First-principles data

splitting of surface-bound SiH2I2 into surface-bound SiHI2 and H on the Co/Si-terminated (100) face of CoSi already carrying 5.1 adsorbed iodine atoms per square nanometer, 1.17 nm² cell
functional: RPBE//rev-vdW-DF2
remark: the layer rearranges into a higher form than its reference, and a lower one may exist; the search may have missed a lower arrangement of the layer
reverse activation barrier from the separately adsorbed products: 0.29 eV

freestanding polar orthorhombic (Pmn2_1) HfO2 (010) slab with 6 cation layers, indexed on a 3.4 × 5.1 × 3.8 Å cell, with 2 H2O taken up on each face per 26 Å² cell
functional: r2SCAN+rVV10
remark: not checked against measurements; sensitive to the arrangement of H
abs(E_vac(top face) − E_vac(bottom face)): 0.01 eV
ionization potential change ΔI compared with the bare slab (bulk valence band top to vacuum level, both faces averaged): -1.99 eV

a single Pd adatom at an A step (with a square microfacet) of Rh(111)
functional: r2SCAN+rVV10
remark: this method missed its lab check on barriers; the slab's magnetism may be an artefact
Ea for hopping on the upper terrace: 0.140 eV
Ed for hopping along the lower side of the step edge: 0.500 eV
barrier for adatom descent by rolling over the step edge, from the upper-edge site: 0.581 eV
EES (hopping), descent saddle relative to terrace saddle: 0.499 eV
step-down diffusion barrier via atomic exchange, relative to the upper-edge site: 0.683 eV
ESB for descent by exchange (descent transition state relative to terrace transition state): 0.601 eV

diamond-cubic Ge (Fd-3m), N on Ge's site next to Si on Ge's site, at the measured lattice, charge 0, spin 1/2, about Cs symmetry, nucleus: Ge with 4 Ge at 2.44 to 2.45 Å, 2.44 Å from the atom with the most spin
functional: r2SCAN on HSE06 geometries
remark: the isotropic part lacks core polarization
a_iso(⁷³Ge): -5.39 MHz
anisotropic ⁷³Ge hyperfine coupling constant b (A∥ = a + 2b): -1.70 MHz

B-Nb2O5 (C2/c), interstitial Ag
functional: hybrid DFT (HSE06)
remark: a lower state may be missing; a charge may not be stable; this method missed its lab check on levels
zero-phonon line for electron capture in charge state +2: 2.85 eV
relaxation energy for electron capture in charge state +2: 1.31 eV
mean phonon energy ħω for electron capture at q = +2: 58 meV
classical nonradiative multiphonon (NMP) barrier for electron capture in charge state +2: 0.46 eV
peak photon energy emitted if electron capture by the +2 charge state is radiative: 1.54 eV
PL FWHM (300 K, electron capture, initial charge +2): 0.72 eV

fluorinated m-ZrO2(-111) with 18.0 F/nm², ligand transfer F* + BCl3 → Cl* + BFCl2, which hands Cl to a top Zr atom (originally bonded to 5 F and 3 O; already with 1 Cl in place of as many F), 1.33 nm² cell
functional: transition-state theory on r2SCAN+rVV10
remark: this method missed its lab check on barriers; a lower path may exist; a surface atom is also pulled from its site; the starting surface has a lower form; the surface is metastable, as it has a lower form
common logarithm of the reaction frequency per free site in s⁻¹ at 150 °C, gas supplied at 1 Torr: -6.0
common logarithm of the reaction frequency per free site in s⁻¹ at 250 °C, gas supplied at 1 Torr: -4.7
common logarithm of the reaction frequency per free site in s⁻¹ at 350 °C, gas supplied at 1 Torr: -3.8
log10 of the rate coefficient in s⁻¹ for crossing the activation barrier from the adsorbed state, 150 °C: 0.2
log10 of the rate coefficient in s⁻¹ for crossing the activation barrier from the adsorbed state, 250 °C: 2.3
log10 of the rate coefficient in s⁻¹ for crossing the activation barrier from the adsorbed state, 350 °C: 3.7

amorphous In-Ga-Zn oxide (In:Ga:Zn = 3:2:1), In atom (bonded to 5 O and 1 H; to 5 O without the defect; 2.02 Å from the defect) at an O vacancy with one H 2.4 Å away (charge -1; as H on metal; the missing O was bonded to 1 In, 1 Ga and 2 Zn; the metals nearest to the vacant site are In at 1.7 Å, In at 1.9 Å, Ga at 2.5 Å, In at 2.5 Å and In at 3.4 Å)
functional: LAK on r2SCAN geometries
remark: such values missed their lab check, which had only other elements; a learned potential made the glass; it may ionize in a larger cell; metals trap two of the electrons, and in HSE06 such forms are almost never as stable as charge +1; the sign means little, as η is near 1
¹¹⁵In C_Q: 216 MHz

heavily lithium-doped ZnSe (F-43m, 1.4×10²¹ dopant atoms/cm³ on 6.25% of the zinc sites), periodic array of neutral dopants, at the undoped r2SCAN lattice, no spin-orbit coupling
functional: LAK on r2SCAN geometries
remark: the same calculation in HSE06 missed its lab check
upward shift of the absorption onset energy: 0.525 eV
hole Drude effective mass: 0.788 m0
unscreened plasma frequency: 1.55 eV